Relaxed structures from a DFT study of ClF3 adsorbed on hydroxylated β-Ga2O3(010), with 5.8 terminal OH and 5.8 bridging OH per nm²

They can include metastable forms and reference structures, such as a clean host or a free molecule. Learned potentials proposed many of the starting structures, and made any amorphous part.

A slab (ClF3Ga48H32O88), relaxed in r2SCAN+rVV10 with the first 64 atoms held:
172
Lattice="11.595 0 0 -2.9132 11.8541 0 0 0 33" pbc="T T F"
H 0.086 2.013 5
H 5.877 2.017 5.003
H 3.481 5.823 5.08
H 9.279 5.826 5.08
H 0.776 6.104 5.14
H 6.575 6.106 5.142
H 3.143 9.469 5.338
H 8.938 9.467 5.337
O 2.661 6.245 5.365
O 8.458 6.245 5.366
O -0.102 5.953 5.536
O 5.697 5.956 5.538
O 2.764 10.25 5.752
O 8.56 10.249 5.751
O -0.211 1.915 5.909
O 5.583 1.913 5.912
H -0.789 7.461 6.334
H 5.008 7.463 6.335
H 4.661 0.448 6.402
H 10.461 0.448 6.402
H -1.98 11.414 6.382
H 3.818 11.414 6.382
H 4.384 3.201 6.571
H 10.173 3.206 6.567
Ga 0.117 4.928 7.009
Ga 5.914 4.929 7.009
Ga 2.827 6.977 6.999
Ga 8.624 6.977 7
O 1.466 0.061 7.066
O 7.263 0.061 7.067
O -1.32 7.886 7.054
O 4.476 7.888 7.054
O 1.3 11.826 7.138
O 7.098 11.827 7.137
O 1.547 3.789 7.156
O 7.344 3.789 7.156
O 4.306 3.982 7.152
O 10.102 3.982 7.155
O 1.374 8.075 7.207
O 7.172 8.075 7.207
Ga 1.709 9.922 7.244
Ga 7.506 9.922 7.244
Ga 1.116 1.959 7.26
Ga 6.912 1.959 7.261
Ga 2.921 4.041 8.534
Ga 8.717 4.042 8.535
Ga 4.236 1.048 8.644
Ga 10.034 1.049 8.644
O 2.686 2.036 8.598
O 8.483 2.036 8.598
O 0.06 5.902 8.586
O 5.857 5.903 8.587
O 2.857 5.961 8.554
O 8.654 5.961 8.554
Ga -0.029 7.827 8.558
Ga 5.768 7.827 8.558
O 0.17 9.835 8.603
O 5.967 9.835 8.604
Ga -1.381 10.825 8.586
Ga 4.416 10.825 8.587
O 2.834 9.941 8.747
O 8.632 9.941 8.747
O 0.025 1.931 8.768
O 5.823 1.93 8.769
O 4.149 3.982 10.047
O 9.948 3.978 10.047
O -1.289 7.879 10.04
O 1.543 3.849 10.132
O 7.337 3.852 10.128
Ga -0.036 4.838 10.069
Ga 5.761 4.844 10.073
Ga 2.902 7 10.075
Ga 8.694 7.009 10.069
O 4.507 7.879 10.054
O 1.335 8.012 10.14
O 7.125 8.014 10.14
O 4.279 0.043 10.188
O 10.069 0.05 10.187
Ga 1.331 1.866 10.217
Ga 7.123 1.872 10.218
Ga 1.555 9.989 10.217
Ga 7.342 9.991 10.209
O -1.397 11.812 10.156
O 4.391 11.816 10.157
Ga 2.978 4.039 11.558
Ga 8.776 4.05 11.557
O 0.061 5.9 11.571
O 5.841 5.902 11.579
O 2.829 5.964 11.6
O 8.614 5.962 11.583
Ga -0.117 7.813 11.563
Ga 5.667 7.822 11.592
O 5.888 9.804 11.637
Ga 4.351 1.061 11.731
Ga 10.143 1.078 11.724
O 0.168 1.926 11.733
O 5.957 1.937 11.734
O 2.772 2.053 11.656
O 8.566 2.071 11.653
O 0.097 9.793 11.651
O 8.504 9.947 11.739
Ga -1.474 10.807 11.709
Ga 4.321 10.814 11.712
O 2.716 9.925 11.757
O 4.275 3.986 13
O 10.08 4.018 13
O -1.402 7.839 13.01
Ga 0.078 4.896 13.095
Ga 5.853 4.891 13.096
Ga 2.842 6.972 13.137
Ga 8.61 6.951 13.132
O 4.439 7.83 13.102
O 7.249 0.001 13.244
O 10.059 0.057 13.247
Ga 1.393 1.885 13.249
Ga 7.196 1.917 13.249
O 1.625 3.897 13.166
O 7.416 3.918 13.168
O 1.27 7.943 13.181
O 7.065 7.946 13.152
Ga 1.441 9.942 13.238
Ga 7.241 9.989 13.215
O 4.274 0.016 13.25
O -1.434 11.82 13.259
Ga 3.184 3.959 14.504
Ga 8.998 3.998 14.516
Ga -0.321 7.848 14.542
O 5.82 9.752 14.512
O 0.008 1.977 14.629
O 5.799 1.973 14.639
O 2.763 2.137 14.632
O 8.567 2.171 14.629
O 5.787 5.921 14.63
O 0.089 5.954 14.62
Ga 5.685 7.86 14.597
O 0.038 9.689 14.587
O 2.807 5.849 14.654
O 8.616 5.879 14.664
O 8.544 9.883 14.71
Ga 4.199 1.012 14.81
Ga 9.998 1.03 14.827
O 2.746 9.903 14.799
Ga -1.412 10.8 14.811
Ga 4.404 10.853 14.793
H -0.029 2.743 15.23
H 5.749 2.745 15.228
H -0.385 5.463 15.336
H 5.409 5.413 15.382
H 3.281 6.291 15.383
H 9.123 6.402 15.36
H 8.004 10.213 15.461
H 2.206 10.389 15.482
H 3.53 8.552 15.736
O 4.446 4.045 15.912
O 10.318 4.05 15.871
O -1.417 7.506 15.999
O 4.161 7.828 15.966
F 6.761 7.859 16.204
O 10.246 0.013 16.293
O 1.523 11.826 16.269
H -1.892 8.258 16.366
O -1.237 11.546 16.433
O 4.563 11.569 16.433
H 0.84 0.067 16.739
H 6.644 0.095 16.742
H 0.652 11.661 16.674
H 6.472 11.716 16.718
H 4.138 3.805 16.79
H 10.012 4.076 16.781
Cl 5.21 8.45 17.522
F 3.799 8.819 18.32
F 6.153 8.96 18.857

A slab (ClF3Ga48H32O88), relaxed in r2SCAN+rVV10 with the first 64 atoms held:
172
Lattice="11.595 0 0 -2.9132 11.8541 0 0 0 33" pbc="T T F"
H 0.086 2.013 5
H 5.877 2.017 5.003
H 3.481 5.823 5.08
H 9.279 5.826 5.08
H 0.776 6.104 5.14
H 6.575 6.106 5.142
H 3.143 9.469 5.338
H 8.938 9.467 5.337
O 2.661 6.245 5.365
O 8.458 6.245 5.366
O -0.102 5.953 5.536
O 5.697 5.956 5.538
O 2.764 10.25 5.752
O 8.56 10.249 5.751
O -0.211 1.915 5.909
O 5.583 1.913 5.912
H -0.789 7.461 6.334
H 5.008 7.463 6.335
H 4.661 0.448 6.402
H 10.461 0.448 6.402
H -1.98 11.414 6.382
H 3.818 11.414 6.382
H 4.384 3.201 6.571
H 10.173 3.206 6.567
Ga 0.117 4.928 7.009
Ga 5.914 4.929 7.009
Ga 2.827 6.977 6.999
Ga 8.624 6.977 7
O 1.466 0.061 7.066
O 7.263 0.061 7.067
O -1.32 7.886 7.054
O 4.476 7.888 7.054
O 1.3 11.826 7.138
O 7.098 11.827 7.137
O 1.547 3.789 7.156
O 7.344 3.789 7.156
O 4.306 3.982 7.152
O 10.102 3.982 7.155
O 1.374 8.075 7.207
O 7.172 8.075 7.207
Ga 1.709 9.922 7.244
Ga 7.506 9.922 7.244
Ga 1.116 1.959 7.26
Ga 6.912 1.959 7.261
Ga 2.921 4.041 8.534
Ga 8.717 4.042 8.535
Ga 4.236 1.048 8.644
Ga 10.034 1.049 8.644
O 2.686 2.036 8.598
O 8.483 2.036 8.598
O 0.06 5.902 8.586
O 5.857 5.903 8.587
O 2.857 5.961 8.554
O 8.654 5.961 8.554
Ga -0.029 7.827 8.558
Ga 5.768 7.827 8.558
O 0.17 9.835 8.603
O 5.967 9.835 8.604
Ga -1.381 10.825 8.586
Ga 4.416 10.825 8.587
O 2.834 9.941 8.747
O 8.632 9.941 8.747
O 0.025 1.931 8.768
O 5.823 1.93 8.769
O 4.146 3.984 10.049
O 9.948 3.979 10.048
O -1.288 7.877 10.041
O 1.543 3.849 10.132
O 7.335 3.853 10.13
Ga -0.035 4.836 10.069
Ga 5.758 4.843 10.074
Ga 2.903 6.999 10.074
Ga 8.694 7.011 10.065
O 4.508 7.879 10.054
O 1.335 8.01 10.139
O 7.126 8.015 10.137
O 4.282 0.042 10.19
O 10.067 0.053 10.188
Ga 1.332 1.867 10.216
Ga 7.12 1.874 10.223
Ga 1.558 9.988 10.219
Ga 7.341 9.994 10.207
O -1.396 11.812 10.155
O 4.389 11.818 10.157
Ga 2.976 4.04 11.565
Ga 8.773 4.049 11.557
O 0.062 5.895 11.574
O 5.845 5.903 11.578
O 2.825 5.965 11.598
O 8.607 5.96 11.579
Ga -0.111 7.807 11.56
Ga 5.673 7.821 11.586
O 5.884 9.804 11.634
Ga 4.35 1.054 11.739
Ga 10.142 1.087 11.722
O 0.169 1.933 11.733
O 5.952 1.941 11.738
O 2.775 2.051 11.65
O 8.563 2.08 11.658
O 0.099 9.784 11.652
O 8.507 9.947 11.732
Ga -1.469 10.803 11.705
Ga 4.319 10.818 11.712
O 2.721 9.915 11.758
O 4.273 4.008 12.998
O 10.074 4.045 13.006
O -1.401 7.822 13.007
Ga 0.092 4.892 13.1
Ga 5.842 4.9 13.104
Ga 2.836 6.951 13.145
Ga 8.605 6.957 13.116
O 4.447 7.79 13.105
O 7.075 7.97 13.14
O 7.244 0.01 13.242
O 10.062 0.062 13.242
Ga 1.405 1.881 13.243
O 1.635 3.899 13.173
O 7.409 3.923 13.187
O 1.272 7.932 13.185
Ga 1.445 9.932 13.242
Ga 7.248 9.999 13.21
O 4.274 0.001 13.251
Ga 7.173 1.924 13.266
O -1.435 11.813 13.252
Ga 3.221 3.934 14.543
Ga 9.005 3.982 14.518
Ga -0.328 7.838 14.541
O 5.812 9.771 14.496
O 0.007 1.981 14.618
O 2.77 2.111 14.599
O 8.569 2.163 14.628
O 0.095 5.952 14.632
Ga 5.669 7.895 14.582
O 0.031 9.671 14.588
O 5.792 1.962 14.657
O 2.856 5.84 14.668
O 5.883 5.928 14.67
O 8.551 5.887 14.688
O 8.541 9.894 14.713
Ga 4.198 0.992 14.825
Ga 10.002 1.028 14.825
O 2.749 9.897 14.801
Ga -1.408 10.8 14.808
Ga 4.393 10.868 14.793
H 6.799 5.868 15.018
H 5.644 2.752 15.225
H 0.03 2.707 15.263
H -0.38 5.455 15.346
H 3.301 6.307 15.4
H 9.111 6.434 15.356
H 8.003 10.248 15.458
H 2.202 10.392 15.482
H 3.537 8.571 15.739
O 10.296 4.076 15.883
O 4.378 3.818 15.979
O -1.492 7.486 15.956
O 4.174 7.849 15.965
H 4.798 4.664 16.164
F 6.795 7.855 16.157
O 1.53 11.759 16.249
O 10.251 0.005 16.287
H -1.999 8.235 16.287
O -1.224 11.541 16.43
O 4.575 11.562 16.439
H 0.862 0.071 16.746
H 0.668 11.618 16.681
H 6.475 11.712 16.712
H 6.675 0.123 16.751
H 9.98 4.118 16.789
Cl 5.226 8.455 17.52
F 3.819 8.821 18.304
F 6.15 8.955 18.866

A slab (ClF3Ga48H32O88), relaxed in r2SCAN+rVV10 with the first 64 atoms held:
172
Lattice="11.595 0 0 -2.9132 11.8541 0 0 0 33" pbc="T T F"
H 0.086 2.013 5
H 5.877 2.017 5.003
H 3.481 5.823 5.08
H 9.279 5.826 5.08
H 0.776 6.104 5.14
H 6.575 6.106 5.142
H 3.143 9.469 5.338
H 8.938 9.467 5.337
O 2.661 6.245 5.365
O 8.458 6.245 5.366
O -0.102 5.953 5.536
O 5.697 5.956 5.538
O 2.764 10.25 5.752
O 8.56 10.249 5.751
O -0.211 1.915 5.909
O 5.583 1.913 5.912
H -0.789 7.461 6.334
H 5.008 7.463 6.335
H 4.661 0.448 6.402
H 10.461 0.448 6.402
H -1.98 11.414 6.382
H 3.818 11.414 6.382
H 4.384 3.201 6.571
H 10.173 3.206 6.567
Ga 0.117 4.928 7.009
Ga 5.914 4.929 7.009
Ga 2.827 6.977 6.999
Ga 8.624 6.977 7
O 1.466 0.061 7.066
O 7.263 0.061 7.067
O -1.32 7.886 7.054
O 4.476 7.888 7.054
O 1.3 11.826 7.138
O 7.098 11.827 7.137
O 1.547 3.789 7.156
O 7.344 3.789 7.156
O 4.306 3.982 7.152
O 10.102 3.982 7.155
O 1.374 8.075 7.207
O 7.172 8.075 7.207
Ga 1.709 9.922 7.244
Ga 7.506 9.922 7.244
Ga 1.116 1.959 7.26
Ga 6.912 1.959 7.261
Ga 2.921 4.041 8.534
Ga 8.717 4.042 8.535
Ga 4.236 1.048 8.644
Ga 10.034 1.049 8.644
O 2.686 2.036 8.598
O 8.483 2.036 8.598
O 0.06 5.902 8.586
O 5.857 5.903 8.587
O 2.857 5.961 8.554
O 8.654 5.961 8.554
Ga -0.029 7.827 8.558
Ga 5.768 7.827 8.558
O 0.17 9.835 8.603
O 5.967 9.835 8.604
Ga -1.381 10.825 8.586
Ga 4.416 10.825 8.587
O 2.834 9.941 8.747
O 8.632 9.941 8.747
O 0.025 1.931 8.768
O 5.823 1.93 8.769
O 4.15 3.979 10.046
O 9.945 3.978 10.048
O -1.294 7.882 10.04
O 4.506 7.885 10.041
O 1.542 3.846 10.13
O 7.339 3.846 10.135
Ga -0.036 4.834 10.065
Ga 5.762 4.838 10.068
Ga 2.898 7.005 10.072
Ga 8.695 7.001 10.076
O 1.329 8.015 10.136
O 7.129 8.017 10.144
O 4.275 0.048 10.189
O 10.072 0.046 10.189
Ga 1.331 1.867 10.218
Ga 7.129 1.869 10.219
Ga 1.546 9.992 10.207
Ga 7.349 9.992 10.216
O -1.401 11.813 10.155
O 4.399 11.814 10.155
Ga 2.982 4.046 11.56
Ga 8.783 4.043 11.565
O 0.042 5.898 11.563
O 5.854 5.904 11.565
O 2.819 5.966 11.59
O 8.612 5.964 11.598
Ga -0.127 7.813 11.565
Ga 5.671 7.82 11.569
O 0.088 9.802 11.648
Ga 4.354 1.06 11.737
Ga 10.153 1.056 11.739
O 0.173 1.914 11.74
O 5.974 1.911 11.74
O 2.779 2.056 11.655
O 8.576 2.052 11.662
O 5.889 9.802 11.663
O 2.703 9.944 11.74
Ga -1.48 10.817 11.714
Ga 4.318 10.808 11.702
O 8.502 9.947 11.752
O 4.296 4.005 12.99
O 10.09 4.003 13.002
O 4.393 7.844 13.024
O -1.415 7.85 13.023
O 1.642 3.915 13.149
Ga 0.084 4.888 13.081
Ga 5.885 4.883 13.077
Ga 2.802 6.96 13.141
Ga 8.596 6.961 13.145
O 1.236 7.933 13.145
O 7.445 3.906 13.163
O 7.045 7.959 13.181
Ga 1.426 9.956 13.216
Ga 7.25 9.957 13.25
O 4.269 0.03 13.267
O 10.058 0.03 13.27
Ga 1.417 1.9 13.25
Ga 7.213 1.897 13.254
O -1.428 11.827 13.265
O 4.358 11.818 13.264
Ga 3.22 4.009 14.512
Ga 9.012 3.993 14.52
Ga -0.294 7.84 14.53
Ga 5.495 7.835 14.547
O 0.019 1.994 14.616
O 5.815 1.988 14.609
O 2.776 2.182 14.624
O 8.577 2.158 14.644
O 0.11 5.943 14.604
O 5.931 5.939 14.593
O 0.065 9.687 14.598
O 5.841 9.694 14.643
O 2.865 5.891 14.675
O 8.664 5.887 14.679
O 2.78 9.784 14.654
O 8.556 9.892 14.745
Ga 10.017 1.038 14.826
Ga 4.203 1.05 14.816
Ga -1.383 10.799 14.812
Ga 4.373 10.762 14.768
H 5.776 2.747 15.22
H -0.013 2.752 15.227
H -0.343 5.457 15.334
H 5.475 5.457 15.323
H 3.43 6.402 15.352
H 9.191 6.395 15.365
H 2.3 9.893 15.493
H 8.032 10.299 15.475
O 4.55 4.034 15.856
O 10.325 4.035 15.878
O 4.447 7.424 16.009
O -1.344 7.506 16.021
O 4.514 0.142 16.339
O 7.422 11.844 16.257
O -1.165 11.567 16.419
O 4.245 11.678 16.373
H 6.199 0.049 16.521
H 4.027 8.131 16.522
H -1.69 8.277 16.477
H 0.93 0.141 16.704
H 4.256 4.072 16.77
H 10.02 4.074 16.788
H 0.763 11.761 16.77
H 9.703 0.01 16.989
F 3.19 9.368 17.46
Cl 4.553 10.465 18.043
F 5.857 11.544 18.558
F 4.791 9.48 19.397

A slab (ClF3Ga48H32O88), relaxed in r2SCAN+rVV10 with the first 64 atoms held:
172
Lattice="11.595 0 0 -2.9132 11.8541 0 0 0 33" pbc="T T F"
H 0.086 2.013 5
H 5.877 2.017 5.003
H 3.481 5.823 5.08
H 9.279 5.826 5.08
H 0.776 6.104 5.14
H 6.575 6.106 5.142
H 3.143 9.469 5.338
H 8.938 9.467 5.337
O 2.661 6.245 5.365
O 8.458 6.245 5.366
O -0.102 5.953 5.536
O 5.697 5.956 5.538
O 2.764 10.25 5.752
O 8.56 10.249 5.751
O -0.211 1.915 5.909
O 5.583 1.913 5.912
H -0.789 7.461 6.334
H 5.008 7.463 6.335
H 4.661 0.448 6.402
H 10.461 0.448 6.402
H -1.98 11.414 6.382
H 3.818 11.414 6.382
H 4.384 3.201 6.571
H 10.173 3.206 6.567
Ga 0.117 4.928 7.009
Ga 5.914 4.929 7.009
Ga 2.827 6.977 6.999
Ga 8.624 6.977 7
O 1.466 0.061 7.066
O 7.263 0.061 7.067
O -1.32 7.886 7.054
O 4.476 7.888 7.054
O 1.3 11.826 7.138
O 7.098 11.827 7.137
O 1.547 3.789 7.156
O 7.344 3.789 7.156
O 4.306 3.982 7.152
O 10.102 3.982 7.155
O 1.374 8.075 7.207
O 7.172 8.075 7.207
Ga 1.709 9.922 7.244
Ga 7.506 9.922 7.244
Ga 1.116 1.959 7.26
Ga 6.912 1.959 7.261
Ga 2.921 4.041 8.534
Ga 8.717 4.042 8.535
Ga 4.236 1.048 8.644
Ga 10.034 1.049 8.644
O 2.686 2.036 8.598
O 8.483 2.036 8.598
O 0.06 5.902 8.586
O 5.857 5.903 8.587
O 2.857 5.961 8.554
O 8.654 5.961 8.554
Ga -0.029 7.827 8.558
Ga 5.768 7.827 8.558
O 0.17 9.835 8.603
O 5.967 9.835 8.604
Ga -1.381 10.825 8.586
Ga 4.416 10.825 8.587
O 2.834 9.941 8.747
O 8.632 9.941 8.747
O 0.025 1.931 8.768
O 5.823 1.93 8.769
O -1.292 7.881 10.041
O 4.512 7.876 10.043
O 1.546 3.853 10.13
O 7.337 3.85 10.136
O 4.144 3.989 10.07
O 9.946 3.979 10.053
Ga -0.031 4.835 10.068
Ga 5.757 4.845 10.082
Ga 2.902 7.003 10.067
Ga 8.698 7.002 10.071
O 1.333 8.011 10.132
O 7.128 8.007 10.142
O -1.403 11.819 10.146
O 4.281 0.048 10.186
O 10.069 0.047 10.187
Ga 1.334 1.88 10.209
Ga 7.12 1.875 10.225
Ga 1.554 9.991 10.213
Ga 7.343 9.989 10.21
O 4.397 11.82 10.159
O 2.78 2.06 11.635
Ga 8.774 4.045 11.561
Ga 2.99 4.058 11.613
O 0.035 5.896 11.573
O 5.837 5.885 11.601
O 2.808 5.979 11.591
O 8.606 5.955 11.588
Ga -0.112 7.812 11.557
Ga 5.68 7.809 11.57
O 0.098 9.791 11.633
O 5.894 9.803 11.648
Ga 4.357 1.069 11.726
Ga 10.149 1.065 11.726
O 0.163 1.935 11.728
O 8.572 2.07 11.675
O 2.723 9.935 11.739
O 8.505 9.927 11.738
Ga -1.474 10.791 11.68
Ga 4.327 10.82 11.717
O 5.966 1.944 11.753
O 10.074 4.023 13.028
O -1.407 7.82 13.015
O 4.402 7.868 13.022
O 1.622 3.907 13.145
O 4.202 4.05 13.113
Ga 0.077 4.874 13.09
Ga 5.813 4.872 13.134
Ga 2.817 6.994 13.116
Ga 8.59 6.953 13.127
O 4.3 0.022 13.233
Ga 1.444 1.883 13.194
O 7.411 3.913 13.203
O 7.05 7.947 13.165
O 1.252 7.979 13.15
Ga 1.458 9.966 13.227
Ga 7.243 9.958 13.224
O -1.416 11.808 13.21
O 10.065 0.036 13.25
Ga 7.209 1.907 13.277
O 4.375 11.842 13.269
Ga 8.971 4.007 14.52
Ga -0.305 7.884 14.514
Ga 5.505 7.854 14.544
O 0.1 1.95 14.643
O 2.798 2.091 14.559
O 0.153 5.965 14.627
O 5.905 5.964 14.637
O 0.036 9.719 14.59
O 5.856 9.701 14.588
O 5.849 1.969 14.678
O 8.64 2.186 14.664
Ga 3.038 3.977 14.697
O 8.68 5.895 14.676
O 2.797 5.993 14.69
O 2.749 9.907 14.744
O 8.551 9.889 14.737
Ga 4.239 1.018 14.799
Ga 10.064 1.034 14.814
Ga -1.409 10.833 14.778
Ga 4.406 10.805 14.812
H 1.061 5.852 14.995
H 5.698 2.788 15.199
H 0.675 1.757 15.404
H 5.425 5.474 15.352
H 9.189 6.432 15.363
H 3.342 6.498 15.37
H 8.006 10.298 15.449
H 2.213 10.331 15.461
O 4.544 4.041 15.855
H -0.906 5.07 15.858
F 1.633 4.076 16.044
O -1.362 7.518 15.998
O 4.435 7.553 16.03
O 10.171 4.264 16.081
O 10.271 0.018 16.296
O -1.35 11.771 16.32
O 1.516 11.822 16.259
H -1.786 8.285 16.394
O 4.611 11.548 16.435
H 4.082 8.339 16.456
H 6.736 0.168 16.723
H 0.654 11.716 16.692
H 6.475 11.735 16.688
H 4.298 4.017 16.785
H -2.212 11.771 16.762
Cl -0.114 3.403 17.246
F 10.203 2.957 18.169
F 0.943 2.666 18.367

A slab (ClF3Ga48H32O88), relaxed in r2SCAN+rVV10 with the first 64 atoms held:
172
Lattice="11.595 0 0 -2.9132 11.8541 0 0 0 33" pbc="T T F"
H 0.086 2.013 5
H 5.877 2.017 5.003
H 3.481 5.823 5.08
H 9.279 5.826 5.08
H 0.776 6.104 5.14
H 6.575 6.106 5.142
H 3.143 9.469 5.338
H 8.938 9.467 5.337
O 2.661 6.245 5.365
O 8.458 6.245 5.366
O -0.102 5.953 5.536
O 5.697 5.956 5.538
O 2.764 10.25 5.752
O 8.56 10.249 5.751
O -0.211 1.915 5.909
O 5.583 1.913 5.912
H -0.789 7.461 6.334
H 5.008 7.463 6.335
H 4.661 0.448 6.402
H 10.461 0.448 6.402
H -1.98 11.414 6.382
H 3.818 11.414 6.382
H 4.384 3.201 6.571
H 10.173 3.206 6.567
Ga 0.117 4.928 7.009
Ga 5.914 4.929 7.009
Ga 2.827 6.977 6.999
Ga 8.624 6.977 7
O 1.466 0.061 7.066
O 7.263 0.061 7.067
O -1.32 7.886 7.054
O 4.476 7.888 7.054
O 1.3 11.826 7.138
O 7.098 11.827 7.137
O 1.547 3.789 7.156
O 7.344 3.789 7.156
O 4.306 3.982 7.152
O 10.102 3.982 7.155
O 1.374 8.075 7.207
O 7.172 8.075 7.207
Ga 1.709 9.922 7.244
Ga 7.506 9.922 7.244
Ga 1.116 1.959 7.26
Ga 6.912 1.959 7.261
Ga 2.921 4.041 8.534
Ga 8.717 4.042 8.535
Ga 4.236 1.048 8.644
Ga 10.034 1.049 8.644
O 2.686 2.036 8.598
O 8.483 2.036 8.598
O 0.06 5.902 8.586
O 5.857 5.903 8.587
O 2.857 5.961 8.554
O 8.654 5.961 8.554
Ga -0.029 7.827 8.558
Ga 5.768 7.827 8.558
O 0.17 9.835 8.603
O 5.967 9.835 8.604
Ga -1.381 10.825 8.586
Ga 4.416 10.825 8.587
O 2.834 9.941 8.747
O 8.632 9.941 8.747
O 0.025 1.931 8.768
O 5.823 1.93 8.769
O 4.141 3.984 10.049
O 9.951 3.977 10.044
O -1.287 7.89 10.038
O 1.537 3.842 10.138
O 7.34 3.856 10.123
Ga -0.036 4.837 10.067
Ga 5.757 4.84 10.072
Ga 2.91 6.984 10.095
Ga 8.692 7.02 10.057
O 4.509 7.877 10.065
O 1.342 8.009 10.148
O 7.126 8.019 10.127
O 4.389 11.829 10.137
O 4.287 0.04 10.19
O 10.061 0.059 10.203
Ga 1.326 1.86 10.224
Ga 7.125 1.881 10.215
Ga 1.561 9.987 10.217
Ga 7.336 9.997 10.198
O -1.386 11.806 10.157
Ga -0.103 7.813 11.548
Ga 2.973 4.024 11.567
Ga 8.776 4.059 11.552
O 0.089 5.909 11.562
O 5.841 5.899 11.571
O 2.845 5.962 11.635
O 8.642 5.974 11.569
Ga 5.677 7.817 11.605
O 5.89 9.809 11.624
Ga 4.35 1.065 11.73
O 0.162 1.88 11.745
O 2.764 2.034 11.651
O 5.947 1.958 11.725
O 8.566 2.076 11.659
O 0.114 9.786 11.671
O 8.509 9.964 11.718
Ga -1.459 10.803 11.707
Ga 4.323 10.815 11.672
Ga 10.125 1.057 11.772
O 2.725 9.922 11.751
O 4.288 3.959 12.995
O 10.089 4.043 12.981
O -1.332 7.832 13.022
O 1.622 3.865 13.144
O 7.412 3.94 13.144
Ga 0.102 4.892 13.079
Ga 5.845 4.909 13.099
Ga 8.656 6.981 13.102
O 7.093 7.931 13.084
O 7.256 0.034 13.171
Ga 7.185 1.954 13.229
Ga 2.905 6.947 13.195
O 4.493 7.81 13.155
Ga 7.26 9.976 13.19
O 4.281 0.016 13.254
O 10.048 0.044 13.329
Ga 1.346 1.861 13.274
O 1.354 7.96 13.262
Ga 1.476 9.956 13.253
O -1.449 11.777 13.29
Ga 3.2 3.912 14.503
Ga 9.028 4.046 14.505
Ga -0.235 7.826 14.549
O 5.883 9.731 14.484
O -0.081 1.958 14.611
O 2.732 2.107 14.618
O 8.56 2.254 14.617
O 0.115 5.929 14.611
O 8.643 5.914 14.636
Ga 5.809 7.841 14.644
O 0.106 9.688 14.639
O 8.602 9.748 14.599
O 5.835 1.888 14.709
O 2.821 5.779 14.674
O 5.809 5.901 14.657
Ga 4.511 10.86 14.685
Ga 4.182 0.991 14.82
O 2.826 10.078 14.783
Ga -1.411 10.7 14.79
Ga 9.871 0.991 14.925
H -0.053 2.695 15.244
H 5.715 2.688 15.266
H 5.375 5.343 15.346
H -0.364 5.44 15.327
H 2.943 9.245 15.274
H 8.219 9.179 15.304
H 9.051 6.428 15.378
H 3.104 6.129 15.541
O 4.522 3.899 15.851
O 10.312 4.085 15.89
F 7.119 7.929 15.945
O 4.178 8.011 15.896
O 8.127 0.109 15.967
O -1.297 7.539 16.037
H 7.589 0.908 16.057
O 3.946 0.149 16.395
H 1.432 11.126 16.36
O -1.619 11.406 16.458
H 0.067 0.083 16.595
O 10.62 0.403 16.576
H -1.488 8.28 16.617
H 4.246 4.264 16.702
H -0.772 11.821 16.725
H 9.995 4.236 16.784
H 7.119 11.622 17.004
F 3.609 6.059 17.28
Cl 4.341 7.808 17.443
F 4.97 9.404 17.738
